Simulation summary

Calculations on HgCd3S2Te2 (P3m1) (+1% uniaxial deformation along [0001]) with HSE06 yield a calculated bandgap of 0.2 eV.
With PBEsol, we obtain for Ga2Al3P3Sb2 (R3m) (on the lattice of Ga2Al3P3As2) a calculated bandgap of 0.0 eV.
With PBEsol, we obtain for NbPtCu4 (F-43m) (-1.6% biaxial strain in the (110) plane) a calculated bandgap of 0.0 eV.
With r2SCAN+rVV10, we obtain for the calcium bismuth oxide CaBi2O6 (P-31m) (ε_biax = -1% in the (0001) plane) a calculated bandgap of 1.9 eV.
Calculations on ZrTiSi2O8 (Immm) (on the lattice of ZrTiGe2O8) with HSE06 yield a calculated bandgap of 2.8 eV.
With rSCAN, we obtain for MgMnPt2 intermetallic (Pmmm) (P = 4.5 GPa) a calculated bandgap of 0.0 eV.
Calculations on lanthanum yttrium oxide (P-3m1) (P = 5 GPa) with revM06 yield a calculated bandgap of 7.3 eV.
Calculations on the calcium aluminum bismuth oxide CaAlBiO (P6_3mc) with PBEsol yield a calculated bandgap of 0.7 eV.
Calculations on RbKH2F4 (I422) (P = 8 GPa) with PBE0 yield a calculated bandgap of 10.6 eV.
Calculations on Ta3W intermetallic (Pm-3n) with r2SCAN yield a calculated bandgap of 0.0 eV.
Calculations on Lu2PdAg (P4/mmm) (on the lattice of Sc2PdAg) with HSE06 yield a calculated bandgap of 0.0 eV.
Calculations on the niobium tungsten silicide NbW3Si8 (Pmmm) with HSE12s yield a calculated bandgap of 0.0 eV.
In the lab, unstrained V3Ga (phase not stated) shows a band gap of 0 eV (a metal, no gap). With HSE06, we obtain for V3Ga (Pm-3n) (on the lattice of Nb3Ga) a calculated bandgap of 0.0 eV.
Calculations on Sr2Ge3Al (P-6m2) with LDA yield a calculated bandgap of 0.0 eV.
With LDA, we obtain for the magnesium cadmium zinc oxide Mg2CdZn3O6 (P3m1) (ε_biax = +1.6% in the (10-10) plane) a calculated bandgap of 1.2 eV.
Calculations on NbPt2Zn3 (P4/mmm) with HSE06 yield a calculated bandgap of 0.0 eV.